YAm<sub>4</sub>O<sub>9</sub> (Imm2) was studied in r2SCAN, where its PDOS(E<sub>F</sub>) of yttrium 4d orbitals per eV per atom of Y equals 0.052, its PDOS(E<sub>F</sub>) of americium 6d orbitals per eV per atom of Am equals 0.028, its PDOS(E<sub>F</sub>) of americium 5f orbitals per eV per atom of Am equals 1.46 and its PDOS(E<sub>F</sub>) of oxygen 2p orbitals per eV per atom of O equals 0.21.
LaCu<sub>2</sub>ZnAl (I-4m2) was studied in r2SCAN, where its atomic volume equals 18.4 Å³/atom.
Within r2SCAN, Hf<sub>4</sub>NbZn<sub>5</sub> (P4/mmm) is found to have a first-neighbor distance r(Nb–Zn) of 2.76 angstrom and a first-neighbor distance r(Hf–Zn) of 2.82 angstrom.
Within r2SCAN, La3Cu2AgIn3 (P-62m) is found to have an atomic volume of 24.3 Å³/atom.
AgV<sub>2</sub>F<sub>12</sub> (P-1) was studied in r2SCAN+rVV10, where its conduction-band mass along the layers equals 30 m_0, its n-type DOS effective mass equals 16 m_0, its 300 K effective density of conduction-band states N<sub>C</sub> equals 1.6e+21 per cm³, its separation between the lowest conduction band and the next one of the same spin equals 0.90 eV, its energy of the opposite-spin conduction band minimum above the CBM equals 0.91 eV and its valence-band hole effective mass equals 44 m_0.
Li<sub>3</sub>Mn<sub>2</sub>Cl<sub>7</sub> (Cmc2<sub>1</sub>) was studied in r2SCAN+U, where its calculated band gap E<sub>g</sub> equals 4.63 eV.
Within r2SCAN, ScHfNi2Ga4 (Amm2) is found to have a Hf quadrupolar coupling constant C<sub>Q</sub> (absolute value) of 919 MHz and a highest nuclear quadrupole resonance frequency of hafnium of 194 MHz.
copper antimony diselenide (Pm) was studied in r2SCAN+rVV10, where its calculated electronic band gap E<sub>g</sub> with SOC included equals 0.00 eV. In experiments on CuSbSe2 (Pnma), the band gap is 1.09 eV.
Within r2SCAN+rVV10, Rb3LaNp2Te6 (C2/m) is found to have an n-type DOS effective mass of 0.93 m_0, a 300 K effective density of conduction-band states N<sub>C</sub> of 2.3e+19 per cm³, a separation between the lowest conduction band and the next one of the same spin of 0.04 eV, an energy of the opposite-spin conduction band minimum above the CBM of 0.28 eV, a valence-band hole effective mass of 0.92 m_0 and a m<sub>dh</sub>* of 0.57 m_0.
MgMn<sub>3</sub>Ru<sub>3</sub>As<sub>4</sub> (P-6m2) was studied in r2SCAN, where its ΔH<sub>f</sub> equals -0.39 eV per atom.
ScCu2Ga2 (P4/nmm) was studied in r2SCAN, where its PDOS(E<sub>F</sub>) of scandium 3d orbitals per eV per atom of Sc equals 0.96, its PDOS(E<sub>F</sub>) of copper 3d orbitals per eV per atom of Cu equals 0.12, its PDOS(E<sub>F</sub>) of gallium 4s orbitals per eV per atom of Ga equals 0.035 and its PDOS(E<sub>F</sub>) of gallium 4p orbitals per eV per atom of Ga equals 0.44.
La3CBi (Cmmm) was studied in r2SCAN+rVV10, where its carbon electric field gradient (V<sub>zz</sub>) equals -0.27 ×10²¹ V/m², its asymmetry parameter η of the C EFG tensor equals 0.22, its bismuth electric field gradient (V<sub>zz</sub>) equals -8.11 ×10²¹ V/m², its asymmetry parameter η of the Bi EFG tensor equals 0.92, its Bi quadrupolar coupling constant C<sub>Q</sub> (absolute value) equals 82.7 MHz and its highest nuclear quadrupole resonance frequency of bismuth equals 12.8 MHz.
Cd<sub>3</sub>SeS<sub>2</sub> (Fdd2) was studied in r2SCAN+rVV10, where its bulk modulus equals 60 GPa.
Y<sub>2</sub>Ni<sub>4</sub>AuAs<sub>3</sub> (P-4m2) was studied in r2SCAN, where its per-atom electron population of the occupied As(4s) states equals 1.6, its E<sub>F</sub>-referenced center of mass of the occupied As 4s partial DOS equals -12.18 eV, its per-atom electron population of the occupied As(4p) states equals 3.9 and its E<sub>F</sub>-referenced center of mass of the occupied As 4p partial DOS equals -4.45 eV.
K<sub>2</sub>Mn(PO<sub>4</sub>)<sub>2</sub> (P-3) was studied in HSE06, where its calculated direct band gap equals 3.65 eV.
ordered W<sub>0.5</sub>Mo<sub>0.5</sub>Rh<sub>3</sub> (P-6m2) was studied in r2SCAN, where its mean Bader charge on tungsten atoms equals 1.11 e, its mean Bader charge on molybdenum atoms equals 1.04 e and its mean Bader charge on rhodium atoms equals -0.36 e.